Calculated properties

Calculations on the elementary step Mo(NH₃)Cl₃* → MoCl₃* + NH₃* on the Mo/N termination of β-Mo₂N(001) with harmonic transition-state theory on rev-vdW-DF2 (remark: this method missed its lab check on barriers; the program warned about an electronic state; the barrier may be far too high, as the path may not begin at the reactant's lowest pose) yield a log10 of the backward rate constant in s⁻¹ (300 °C, per site at unit coverages) of 6.5.
With HSE06, we obtain for substitutional potassium on the hafnium site in monoclinic HfO₂ (chemical potentials referenced to the elemental phases) (remark: a hybrid suits this metal reservoir poorly; not checked against measurements) a formation energy with Fermi level in mid gap of 9.32 eV, a most stable charge with Fermi level in mid gap of -3 e, a formation energy with Fermi level at valence band top (charge +1) of 12.85 eV, a formation energy with Fermi level at valence band top (charge 0) of 13.28 eV, a formation energy with Fermi level at valence band top (charge -1) of 14.54 eV and a formation energy with Fermi level at valence band top (charge -3) of 17.84 eV.
Calculations on the iron–cobalt neutral-atom pair in isolation (pair energy minus the sum of the isolated-atom energies, lowest state found) with scalar-relativistic CCSD(T) (remark: not checked against measurements) yield an interaction energy (0.6 Å apart) of 575.3 eV, an interaction energy (0.7 Å apart) of 313.8 eV, an interaction energy (0.9 Å apart) of 104.5 eV, an interaction energy (1 Å apart) of 60.21 eV, an interaction energy (1.1 Å apart) of 34.61 eV and an interaction energy (1.2 Å apart) of 20.11 eV.
Calculations on a freestanding 2.32-nm-thick (110)-oriented thin film of RuAl intermetallic (space group No. 221) (thickness of 11 atomic planes) with r2SCAN (remark: this method missed its lab check on elements' work functions; magnetic here, unlike the bulk, perhaps spuriously) yield a work function of 4.79 eV.
With r2SCAN, we obtain for an O atom (bonded to 1 In and 2 Ga; 3.55 Å from the defect) at interstitial H (charge -1; as H on metal; nearest metals Ga at 1.7 Å, In at 2.3 Å, Ga at 2.5 Å, In at 2.8 Å and In at 3.1 Å) in amorphous In-Ga oxide (In:Ga = 1:5) (remark: not checked against measurements; a learned potential made the glass; usually not the lowest form at this charge; without the cell's charged background, about 0.2 eV higher per unit of positive charge; with the core hole its sign may differ) an initial-state O 1s binding-energy shift (relative to its element's mean in the defect-free film) of -0.38 eV and an initial-state O 1s binding-energy shift (relative to the same atom without the defect) of -0.31 eV.
With r²SCAN+rVV10, we obtain for AlCl₃ adsorbate on bixbyite In₂O₃(111) bearing 10.1 F per nm² from fluorination (0.56 intact molecules per nm²) (remark: one of several forms of this termination; a bond of the surface opens) a deformation energy of the surface of 1.04 eV, a deformation energy of the adsorbate of 0.82 eV, an interaction energy of the deformed adsorbate and surface of -4.74 eV, a nonlocal dispersion term of the adsorption energy of -0.36 eV, a zero-point energy change on adsorption of 0.04 eV and a highest harmonic wavenumber of the adsorbate of 687 cm-1.
With PBE0-D3(BJ)//ωB97X-D3(BJ), we obtain for the gas-phase ion-pair formation e⁻ + SnCl3(OEt) → SnCl3⁻ + OEt⁺ (rearranged) + e⁻ (remark: not checked against measurements) a thermochemical threshold energy at 0 K of 5.25 eV.
With HSE06, we obtain for substitutional iron on the aluminum site in aluminum antimonide AlSb (remark: this method missed its lab check on levels) a zero phonon line (electron capture at charge 0) of 1.44 eV, a relaxation energy (electron capture at charge 0) of 0.09 eV, an emission peak if radiative (electron capture at charge 0) of 1.35 eV and an emission width at 300 K (electron capture at charge 0) of 0.16 eV.